Calculated properties

Within MN12-SX, cubic Pt3Al in Pm-3m (+1.6% biaxial strain parallel to (110)) is found to have a calculated band gap of 0.00 eV.
Within PET-OMat-S (machine-learned potential), tetragonal LaZn3Al in I4mm is found to have a lowest optical phonon at the zone centre (negative if imaginary) of 59.98 cm⁻¹.
Within HSEsol, tetragonal TiAu4 in I4/m ((001) biaxial strain, ε∥ = +2%, ε⊥ = 0) is found to have a calculated band gap of 0.00 eV.
Within HSE06, hcp Nb in P63/mmc is found to have a density of states within about 0.2 eV of the Fermi level of 1.042 states/eV per atom and a mean Fermi velocity of 6.253 10⁵ m/s.
hexagonal LaNiSb in P63/mmc was studied in LDA (remark: doubtful: it includes the strain energy of another functional's geometry), where its energy of formation equals -0.86 eV/atom.
Within rVV10, monoclinic CH7N7O4 in Pc (external pressure of 4 GPa) is found to have a calculated smallest direct gap of 1.720 eV.
Within MACE-MPA-0 (machine-learned potential), monoclinic SrLaGa8 in C2/m is found to have a bulk modulus of 48 GPa.
Within MACE-MPA-0 (machine-learned potential), Hf4N3 in R-3m (+3% biaxial strain in the (0001) plane) is found to have a volume of 13.8 Å³/atom.
Lu2S3 in R-3m (-1% biaxial strain in the (0001) plane) was studied in HSE06+D3, where its mean electron mass equals 0.55 m_e.
tetragonal Cu8Si in I4/mmm was studied in GFN1-xTB (tight binding), where its elastic constant C44 equals 28.36 GPa, its Poisson's ratio (Hill average) equals 0.381, its longitudinal speed of sound in a polycrystal equals 3.918 km/s, its transverse speed of sound in a polycrystal equals 1.721 km/s and its elastic Debye temperature equals 240.6 K.
cubic RbBaHgBi in F-43m was studied in PBEsol, where its hole mass (harmonic mean over directions) equals 0.373 m_e, its shear modulus (Hill average) equals 14.03 GPa, its Young's modulus (Hill average) equals 34.97 GPa, its elastic constant C11 equals 37.07 GPa and its elastic constant C12 equals 15.90 GPa.
Within BEEF-vdW, Cs2NaInBr6 in Fm-3m is found to have a bulk modulus of 15 GPa.
Within QSGW, orthorhombic BaPtO3 in Cmcm is found to have a calculated smallest direct gap of 3.036 eV.
tetragonal PbS in I4/mmm was studied in PBEsol (remark: doubtful), where its onset of strong absorption (10 per μm) equals 0.945 eV and its extinction coefficient at 589 nm equals 1.373.
trigonal PbCo2F6 in P-31m was studied in r2SCAN, where its lattice constant a equals 5.376 Å, its lattice constant c equals 5.214 Å, its density equals 5.586 g/cm³ and its mean distance to the nearest neighbour equals 2.085 Å.
Within PBEsol, monoclinic Nb3RhCo4Ir4 in P2/m is found to have an energy of formation of -0.42 eV/atom.